First-principles data

* TlI$_3$ (thallium(I) triiodide) (space group P$\bar{3}$c1, No. 165): r2SCAN+rVV10 ρ 6.33 g cm⁻³, E$_{hull}$ (compound itself excluded from the hull) 13 meV/atom, cohesive energy E$_c$ 2.02 eV per atom
* AlSiCN (space group P3m1, No. 156): DFT-r2SCAN ρ 3.25 g cm⁻³, E$_{hull}$ (compound itself excluded from the hull) 40 meV/atom, cohesive energy E$_c$ 6.09 eV per atom
* HfTe (space group P-6m2): r2SCAN+rVV10 ρ 10.98 g cm⁻³, E$_{hull}$ (compound itself excluded from the hull) 8 meV/atom, cohesive energy E$_c$ 5.40 eV per atom, D(E$_F$) 0.09 per eV per atom
* CaRhAl$_4$ (space group Pmma, No. 51): DFT-r2SCAN ρ 3.78 g cm⁻³, E$_{hull}$ (compound itself excluded from the hull) 28 meV/atom, cohesive energy E$_c$ 4.29 eV per atom, D(E$_F$) 0.24 per eV per atom
* CoGeNb$_2$O$_8$ (space group C2/m, No. 12): r2SCAN+U ρ 5.67 g cm⁻³, E$_{hull}$ (compound itself excluded from the hull) 46 meV/atom
* Cu$_3$Mo$_3$AsS$_3$ (space group R$\bar{3}$, No. 148): DFT-r2SCAN ρ 7.00 g cm⁻³, E$_{hull}$ (compound itself excluded from the hull) 133 meV/atom, cohesive energy E$_c$ 4.41 eV per atom
* Cs5AgSi3Te9 (space group P213): r2SCAN+rVV10 ρ 4.30 g cm⁻³, E$_{hull}$ (compound itself excluded from the hull) 67 meV/atom, cohesive energy E$_c$ 3.11 eV per atom
* RhBe$_8$Ga (space group R$\bar{3}$m, No. 166): DFT-r2SCAN ρ 4.37 g cm⁻³, E$_{hull}$ (compound itself excluded from the hull) 118 meV/atom, cohesive energy E$_c$ 4.00 eV per atom, D(E$_F$) 0.21 per eV per atom
* Ce$_2$O$_2$Se (cerium oxyselenide) (space group P$\bar{3}$m1, No. 164): DFT-r2SCAN ρ 6.51 g cm⁻³, E$_{hull}$ (compound itself excluded from the hull) -87 meV/atom, cohesive energy E$_c$ 6.55 eV per atom
* KAg$_3$Sn$_4$Ge$_3$Si$_3$As$_{12}$ (space group P1, No. 1): r2SCAN+rVV10 ρ 5.41 g cm⁻³, E$_{hull}$ (compound itself excluded from the hull) 30 meV/atom, cohesive energy E$_c$ 3.48 eV per atom
* zircon-type BVO: DFT-r2SCAN ρ 6.26 g cm⁻³, E$_{hull}$ (compound itself excluded from the hull) -61 meV/atom, cohesive energy E$_c$ 5.17 eV per atom [observed: density = 6.25 g/cm³ (dreyerite, X-ray)]
* Na$_2$VO$_3$ (space group Cmc2$_1$, No. 36): r2SCAN+U ρ 2.92 g cm⁻³
* cubic GeTe (space group Fm-3m): DFT-r2SCAN ρ 6.23 g cm⁻³, cohesive energy E$_c$ 3.07 eV per atom [observed: density = 6.19 g/cm³ (β, cubic); GeTe (R3m): cohesive energy = 589 kJ/mol (heats of formation)]
* Li$_2$La$_2$PdPt$_3$O$_8$ (space group Pmm2, No. 25): DFT-r2SCAN ρ 9.25 g cm⁻³, E$_{hull}$ (compound itself excluded from the hull) 48 meV/atom, cohesive energy E$_c$ 5.29 eV per atom
* Ti$_3$Ta$_3$N$_7$ (space group P1, No. 1): DFT-PBEsol ρ 9.68 g cm⁻³, E$_{hull}$ (compound itself excluded from the hull) 31 meV/atom, D(E$_F$) 0.20 per eV per atom
* PdPtS2 (space group P42/m): DFT-r2SCAN ρ 8.74 g cm⁻³, E$_{hull}$ (compound itself excluded from the hull) 16 meV/atom, cohesive energy E$_c$ 4.41 eV per atom
* AgPtRhO$_4$ (space group Imma, No. 74): DFT-r2SCAN ρ 8.89 g cm⁻³, E$_{hull}$ (compound itself excluded from the hull) 41 meV/atom, cohesive energy E$_c$ 4.27 eV per atom
* rock-salt tin monoselenide: r2SCAN+rVV10 ρ 6.12 g cm⁻³, E$_{hull}$ (compound itself excluded from the hull) 38 meV/atom, cohesive energy E$_c$ 3.50 eV per atom, D(E$_F$) 0.01 per eV per atom [observed: SnSe (Pnma): density = 6.2 g/cm³, cohesive energy = 3.21 eV per atom (heats of formation)]
* CaHfO$_3$ (calcium hafnate) (space group R$\bar{3}$, No. 148): DFT-r2SCAN ρ 6.56 g cm⁻³, E$_{hull}$ (compound itself excluded from the hull) 31 meV/atom, cohesive energy E$_c$ 7.02 eV per atom
* CsDyS2 (space group R-3m): r2SCAN+rVV10 ρ 5.24 g cm⁻³, E$_{hull}$ (compound itself excluded from the hull) -150 meV/atom
* RbAu$_2$In$_3$ (space group P$\bar{3}$m1, No. 164): DFT-r2SCAN ρ 7.58 g cm⁻³, cohesive energy E$_c$ 2.75 eV per atom, D(E$_F$) 0.27 per eV per atom
* LiAgBeSiTe4 (space group I-4): r2SCAN+rVV10 ρ 5.06 g cm⁻³, E$_{hull}$ (compound itself excluded from the hull) 61 meV/atom, cohesive energy E$_c$ 3.27 eV per atom
* Sc$_2$O$_2$Te (space group P2$_1$/m, No. 11): DFT-r2SCAN ρ 4.85 g cm⁻³, cohesive energy E$_c$ 6.26 eV per atom
* Ba$_3$Nb$_3$O$_6$(BO$_3$)$_2$ (space group P$\bar{6}$2m, No. 189): DFT-r2SCAN ρ 5.39 g cm⁻³, E$_{hull}$ (compound itself excluded from the hull) 64 meV/atom, cohesive energy E$_c$ 6.54 eV per atom, D(E$_F$) 0.10 per eV per atom